Calculated properties

## MoSeTe (space group Cm), (100) plane strained biaxially by -1.5%
r2SCAN+rVV10 results
a-axis lattice constant: 28.28 Å
b: 3.373 Å
lattice constant c: 5.836 Å
ρ: 7.356 g/cm³
mean nearest-neighbor separation: 2.588 Å
shortest bond length from Te to its first coordination sphere: 2.697 Å

## C8H8BrNSe2 (space group P21)
MACE-MPA-0 (machine-learned potential) results
remark: doubtful: it includes the strain energy of another functional's geometry
E_form: -0.06 eV/atom

## antifluorite magnesium methanide, (001) plane strained biaxially by -1.5%
PBEsol+D3(BJ) results
reciprocal of the direction-averaged inverse hole effective mass: 0.694 mₑ
strain-induced change in total energy: 5.856 meV/atom
average in-plane stress (σxx + σyy)/2 (tensile > 0): -4.865 GPa

## BaSrFe2O6 (space group P4/mmm), +4.5% shear strain between [001] and [100]
vdW-DF results
net magnetic moment μ: 0.72 μ_B/atom

## PbZn5Te6 (space group P3m1)
DFT-PBEsol results
reciprocal of the direction-averaged inverse hole effective mass: 0.318 mₑ

## LuSe5 (space group Cmcm)
vdW-DF-C09 results
density of electronic states g(E) within roughly 0.4 eV on either side of the Fermi level: 0.497 states/eV per atom

## Y3Al3Ta2O14 (space group C2)
mBJ results
remark: doubtful
reciprocal of the direction-averaged inverse hole effective mass: 4.581 mₑ

## CsTiI3 (space group P63/mmc), (10-10)-plane biaxial strain: +2%, cell clamped out of plane
DFT-PBEsol results
net magnetic moment μ: 0.28 μ_B/atom

## SiGe (space group R3m)
GFN1-xTB (tight binding) results
volume per atom: 23.1 Å3/atom

## Pb4Se3Te, sheet
GW (G0W0@r2SCAN) results
computed Eg^dir: 1.986 eV

## Zn4SnSiO8 (space group P3m1)
optPBE-vdW results
reciprocal of the direction-averaged inverse hole effective mass: 1.564 mₑ

## SrPdSn3 (space group I4mm)
DFT-r2SCAN results
computed bandgap energy: 0.00 eV

## MoAu2 (space group Cmcm)
DFT-r2SCAN results
ρ: 16.20 g/cm³
mean nearest-neighbor separation: 2.749 Å
a-axis lattice constant: 8.539 Å
b: 5.009 Å
lattice constant c: 4.697 Å
⟨d⟩ from the Au site to its 12 NNs: 2.881 Å

## Ti2Co4Al3 (space group P-3m1)
HSEsol results
density of electronic states g(E) within roughly 0.2 eV on either side of the Fermi level: 0.206 states/eV per atom
spin polarization P close to the Fermi level: 98.25 %
highest spin magnetic moment among all atomic sites: 1.645 μB

## Rh2CoAl3 (space group Cmmm)
BEEF-vdW results
density of electronic states g(E) within roughly 0.2 eV on either side of the Fermi level: 0.364 states/eV per atom

## Zn2SSe (space group I41/amd)
TM results
remark: doubtful: it includes the strain energy of another functional's geometry
E_form: -0.47 eV/atom